DFT results

- gaseous (tert-butylimido)tris(diethylamido)niobium (Nb(NtBu)(NEt2)3), Nb atom (bonded to 4 N), one molecule in free space: PBEsol ΔSCF on r2SCAN+rVV10 geometries (remark: its lab check passed, but lacked some of these elements; less sure for a transition metal in a compound) core-level Nb 3d5/2 binding-energy shift (relative to Nb bonded to 5 Cl in gaseous NbCl5) -4.77 eV
- the reaction Zn(C2H5)2F* → Zn(C2H5)2* + F* on Ru(0001): harmonic transition-state theory on optB88-vdW//rev-vdW-DF2 (remark: the same calculation in rev-vdW-DF2 missed its lab check on barriers; only an estimate, as no saddle converged; a reactant or product has no intact minimum; further bonds break past the saddle) log10 of the forward rate constant in s⁻¹ (200 °C) 12.7, log10 of the forward rate constant in s⁻¹ (300 °C) 12.9, log10 of the forward rate constant in s⁻¹ (400 °C) 13.1
- amorphous Ga2O3, O atom (bonded to 3 Ga; 3.15 Å from the defect) at an O vacancy (charge 0; the missing O was bonded to 3 Ga; nearest metals Ga at 1.1 Å, Ga at 1.7 Å, Ga at 2.6 Å, Ga at 3.1 Å and Ga at 3.5 Å): r2SCAN meta-GGA (remark: not checked against measurements; a learned potential made the glass; with the core hole its sign may differ) initial-state O 1s binding-energy shift (relative to its element's mean in the defect-free film) 0.64 eV, initial-state O 1s binding-energy shift (relative to the same atom without the defect) -0.11 eV
- second transition state for Si–Ge bond cleavage in SiH(OH)$_{2}$-GeH$_{3}$ (SiGe cluster model) by HF in aqueous solution, 3 further explicit waters, etchant at 1 mol/L, associative path; at this point: Si-Ge breaks: B3LYP-D4/C-PCM Si-Ge distance (bond to the leaving group) 3.220 Å, magnitude of the imaginary frequency 52 cm-1
- wet-etch step in which aqueous HF$_{2}$⁻ breaks the Si-H bond of the silicon model cluster SiH(SiH$_{3}$)$_{2}$-H, no further explicit waters, etchant at 1 mol/L, associative path: ωB97M-V/SMD//B3LYP-D4 (remark: this method missed its lab check; with so few waters the separated reactants lie too high, so the etchant seems too reactive) gas-phase electronic part of the Gibbs energy barrier at 25 °C -62.6 kJ/mol, continuum solvation part of the Gibbs energy barrier at 25 °C 98.6 kJ/mol, zero-point part of the Gibbs energy barrier at 25 °C 4.2 kJ/mol, thermal enthalpy part of the Gibbs energy barrier at 25 °C 2.5 kJ/mol, entropic (-TΔS) part of the Gibbs energy barrier at 25 °C 32.4 kJ/mol
- cubic Al in Fm-3m, No. 225, Ru_Al–F_Al pair (with F off-center), separated by 3.42 Å, their lattice sites by 2.82 Å, 1 host atom adjacent to both, 3 Al around F, 108-site supercell: PBEsol on rescaled r2SCAN geometries (remark: the same calculation in r2SCAN missed its lab check on indium's pairs in Cu and Ag; takes r2SCAN's k-mesh correction, which is too large for this functional; may include binding to the vacancy beside F; may not be converged with the k-mesh) binding energy (positive if they attract) 0.060 eV
- bare bixbyite In2O3(111), reaction In* + 3 HCl(g) + en(g) → In vacancy holding 3 H + InCl3(en)(g) (en = ethylenediamine) at a top In atom (originally bonded to 5 O), 1.78 nm² cell: r2SCAN+rVV10 (remark: not checked against measurements; the last uptake includes an O atom's return to its site) overall reaction energy per atom removed -3.23 eV
- monoclinic HfO2 in P21/c, Mg on Hf's site next to N on O's site, in its lowest form at each charge: HSE06 hybrid DFT (remark: its two charges lie on unlike sites or axes; not checked against measurements) transition level above valence band (+1/0) 2.24 eV, pressure coefficient of the transition level's height above the valence band (+1/0) -14 meV/GPa, pressure coefficient of the transition level's depth below the conduction band (+1/0) 15 meV/GPa
- O_i in a melt-quenched a-InGaZnO$_{4}$ model, dT/dt = -3 K/ps during the quench, at a site where it rests at charge 0 as a peroxide ion, with O bonded to Ga at 1.98 Å, In at 2.13 Å, and O bonded to Zn at 2.01 Å, In at 2.23 Å, Fermi level at the conduction band minimum, against ½O2: HSE06 hybrid DFT (remark: a learned potential made the glass; not checked against measurements, and a related check on crystals missed; one site in one model) formation energy (charge 0) 1.31 eV, formation energy (charge -2) -0.62 eV
- alpha-quartz SiO2 in P3221, B on Si's site next to P on Si's site, charge -1, spin 1/2, about C1 symmetry, nucleus: P with 4 O at 1.60 to 1.75 Å, part of the defect and with the most spin: PBEsol on HSE06 geometries (remark: this charge is never the stable one; the isotropic part lacks core polarization; in a test radical the isotropic part was over 25% off the all-electron value) isotropic ³¹P hyperfine coupling a 2946 MHz, axial ³¹P hyperfine coupling b (A∥ = a + 2b) 113 MHz
- orthorhombic Nb$_{4}$B$_{3}$C$_{2}$ in Cmcm, No. 63, r2SCAN cell and atomic positions, with b > a > c: HSE06 + Boltzmann transport with a constant mean free path (remark: the same calculation in r2SCAN missed its lab check; so anisotropic that a polycrystal's value can lie far from the mean) ordinary weak-field Hall coefficient at 295 K (negative if electron-like) (field along a) -5.75 ×10⁻¹⁰ m³/C, ordinary weak-field Hall coefficient at 295 K (negative if electron-like) (field along b) -5.76 ×10⁻¹⁰ m³/C, ordinary weak-field Hall coefficient at 295 K (negative if electron-like) (field along c) -4.35 ×10⁻¹⁰ m³/C, ordinary weak-field Hall coefficient at 295 K (negative if electron-like) (averaged over directions) -5.29 ×10⁻¹⁰ m³/C
- Al SIA migration along the Σ5(310)[001] STGB in RuAl (CsCl prototype): RPBE (remark: not checked against measurements) migration barrier (along [001]) 1.76 eV